[HSE06 on r2SCAN geometries] GaP (space group F-43m), Be on Ga's site at the perfect screw dislocation, Burgers vector 1/2⟨110⟩, line along ⟨110⟩, core structure: glide set, reconstructed with a double period, one defect per 15.4 Å of line (remark: not checked against measurements): stable q (core site, E_F − E_V = E_g/2) = -1 e, equilibrium charge state q in the bulk for E_F = E_VBM + E_g/2 = -1 e, Fermi level above the bulk VBM at which the defect at the core changes between charge states +1 and -1 = 0.92 eV
[r2SCAN ΔSCF on r2SCAN+rVV10 geometries] a-InGaZnO4 functionalized with OH at 6.9 groups/nm², surface Ga atom (bonded to 5 O; 2.7 Å below the adsorbate-free surface's top heavy atom) beside intact adsorbed AlCl3, 0.86 nm⁻² coverage (remark: its lab check passed, but had no case like this; one small patch, and a learned potential made the glass; the surface is metastable, as it has a lower form; its calibration, in a metal, may not carry over; a bond of the surface opens): Ga 2p3/2 binding energy (referenced to the vacuum level of the adsorbate-free surface, calibrated to one measured line) = 1122.28 eV
[rev-vdW-DF2//r2SCAN+rVV10] bare Co(0001), reaction CoCp2 → C10H9Co* + H* (by C-H scission; CoCp2 = bis(cyclopentadienyl)cobalt) at a full inhibitor layer of bis(dimethylamino)dimethylsilane (bound by SiMe2(NMe2)2 → SiC6H17N2* + ½ H2; 0.7 per nm²), 1.47 nm² cell (remark: not checked against measurements): ΔE_rxn (separated reactants → adsorbed products) = -1.58 eV
[DD-r2SCAN] zincblende SiGe, substitutional selenium impurity at the silicon site, chemically ordered alloy, most stable configuration at every charge state (remark: not checked against measurements): relaxation volume ΔV_rel of the 0 charge state = 9.3 Å3, slope of the defect formation energy versus biaxial strain in the (001) plane (tensile positive) for charge state 0 = -65 meV/%, ∂E_form/∂ε for [110] uniaxial loading with free lateral relaxation, tensile strain positive, charge 0 = -31 meV/%